Calculated properties

Task: estimate the r2SCAN result for an In atom (bonded to 5 O; to 7 O without the defect; 2.50 Å from the defect) at an O vacancy (charge +2; the missing O was bonded to 2 In and 2 Zn; nearest metals Zn at 2.2 Å, In at 2.3 Å, In at 2.5 Å, Zn at 2.5 Å and In at 3.4 Å) in amorphous In-Ga-Zn-O (In:Ga:Zn = 10:1:1) (remark: such values missed their lab check, which had only other elements; a learned potential made the glass).
Answer: quadrupole coupling C_Q of ¹¹⁵In 314 MHz and field-gradient asymmetry η 0.38

Q: What does LAK on r2SCAN geometries give for an In atom (bonded to 6 O; 3.16 Å from the defect) at interstitial H (charge -1; as H on metal; nearest metals In at 1.8 Å, In at 1.9 Å, Zn at 2.6 Å, In at 3.2 Å and Zn at 3.5 Å) in amorphous In-Zn-O with In:Zn = 2:1 (remark: such values missed their lab check, which had only other elements; a learned potential made the glass; usually not the lowest form at this charge)?
A: The quadrupole coupling C_Q of ¹¹⁵In is 208 MHz.

Q: What does r2SCAN give for an In atom (bonded to 6 O; 3.51 Å from the defect) at interstitial H (charge -1; as a hydroxyl; nearest metals In at 2.4 Å, In at 2.5 Å, In at 2.5 Å, In at 2.9 Å and Ga at 3.2 Å) in amorphous In-Ga-O with In:Ga = 2:1 (remark: such values missed their lab check, which had only other elements; a learned potential made the glass; it may ionize in a larger cell; metals trap two of the electrons, and in HSE06 such forms are almost never as stable as charge +1; includes a lasting rearrangement of the glass)?
A: The quadrupole coupling C_Q of ¹¹⁵In is 238 MHz and the field-gradient asymmetry η is 0.68.

Q: What does r2SCAN give for an In atom (bonded to 5 O; 2.90 Å from the defect) at interstitial H (charge +1; as a hydroxyl; nearest metals In at 2.6 Å, Ga at 2.6 Å, Ga at 2.7 Å, In at 2.9 Å and In at 2.9 Å) in amorphous In-Ga-O with In:Ga = 3:1 (remark: such values missed their lab check, which had only other elements; a learned potential made the glass)?
A: The quadrupole coupling C_Q of ¹¹⁵In is -100 MHz and the field-gradient asymmetry η is 0.39.

Task: estimate the LAK on r2SCAN geometries result for an In atom (with a share of the trapped electrons; neighbours O at 2.24, 2.25, 2.29, 2.31 and 2.61 Å; nearest metal Ga at 3.15 Å; 1.74 Å from the defect) at an O vacancy (charge 0; the missing O was bonded to 3 In and 1 Ga; nearest metals In at 1.7 Å, In at 2.0 Å, In at 2.4 Å, Ga at 2.4 Å and Ga at 3.4 Å) in amorphous In-Ga oxide (In:Ga = 1:1) (remark: such values missed their lab check, which had only other elements; a learned potential made the glass).
Answer: quadrupole coupling C_Q of ¹¹⁵In -65 MHz and field-gradient asymmetry η 0.40

Q: What does r2SCAN give for an In atom (bonded to 5 O at 2.05 to 2.39 Å) in am-In₂O₃ (defect-free quenched configuration #6) (remark: such values missed their lab check, which had only other elements; a learned potential made the glass)?
A: The quadrupole coupling C_Q of ¹¹⁵In is -303 MHz and the field-gradient asymmetry η is 0.86.

Q: What does LAK on r2SCAN geometries give for an In atom (bonded to 5 O; to 6 O without the defect; 2.60 Å from the defect) at interstitial H (charge -1; as a hydroxyl; nearest metals Ga at 2.4 Å, Ga at 2.5 Å, In at 2.6 Å, In at 2.9 Å and Ga at 3.3 Å) in amorphous In-Ga-Zn-O (In:Ga:Zn = 3:2:1) (remark: such values missed their lab check, which had only other elements; a learned potential made the glass; metals trap two of the electrons, and in HSE06 such forms are almost never as stable as charge +1)?
A: The quadrupole coupling C_Q of ¹¹⁵In is -260 MHz.

Task: estimate the HSE06 on r2SCAN geometries result for an In atom (bonded to 6 O; 3.54 Å from the defect) at interstitial H (charge -1; as H on metal; nearest metals Ga at 1.6 Å, In at 2.0 Å, In at 3.1 Å, In at 3.3 Å and In at 3.4 Å) in amorphous In-Ga-Zn-O (In:Ga:Zn = 4:1:1) (remark: such values missed their lab check, which had only other elements; a learned potential made the glass; usually not the lowest form at this charge; includes a lasting rearrangement of the glass).
Answer: quadrupole coupling C_Q of ¹¹⁵In 115 MHz

Task: estimate the LAK on r2SCAN geometries result for an In atom (bonded to 5 O; 3.72 Å from the defect) at an O vacancy (charge +2; the missing O was bonded to 3 In; nearest metals In at 2.5 Å, In at 2.6 Å, In at 2.6 Å, In at 3.4 Å and In at 3.4 Å) in amorphous In-Zn oxide (In:Zn = 5:1) (remark: such values missed their lab check, which had only other elements; a learned potential made the glass).
Answer: quadrupole coupling C_Q of ¹¹⁵In -250 MHz

Task: estimate the r2SCAN result for an In atom (bonded to 5 O; 3.62 Å from the defect) at an O vacancy holding one H (charge +1; as H on metal; the missing O was bonded to 3 In; nearest metals In at 2.0 Å, In at 2.1 Å, In at 2.3 Å, Zn at 2.8 Å and Ga at 3.3 Å) in amorphous In-Ga-Zn oxide (In:Ga:Zn = 3:1:1) (remark: such values missed their lab check, which had only other elements; a learned potential made the glass; includes a lasting rearrangement of the glass).
Answer: quadrupole coupling C_Q of ¹¹⁵In -195 MHz and field-gradient asymmetry η 0.73

Task: estimate the LAK on r2SCAN geometries result for an In atom (bonded to 5 O; 2.80 Å from the defect) at an O vacancy with one H 3.6 Å away (charge -1; as H on metal; the missing O was bonded to 2 In and 1 Ga; the metals nearest to the vacant site are Zn at 1.5 Å, In at 1.9 Å, Zn at 2.1 Å, Zn at 2.6 Å and Ga at 3.0 Å) in amorphous InGaZnO₄ quenched at 270 K/ps (remark: such values missed their lab check, which had only other elements; a learned potential made the glass; metals trap two of the electrons, and in HSE06 such forms are almost never as stable as charge +1; includes a lasting rearrangement of the glass).
Answer: quadrupole coupling C_Q of ¹¹⁵In 185 MHz

Q: What does HSE06 on r2SCAN geometries give for an In atom (bonded to 6 O at 2.16 to 2.28 Å) in amorphous In-Ga-Zn-O (In:Ga:Zn = 2:3:1) (defect-free quenched configuration #3) (remark: such values missed their lab check, which had only other elements; a learned potential made the glass; the sign means little, as η is near 1)?
A: The quadrupole coupling C_Q of ¹¹⁵In is 163 MHz.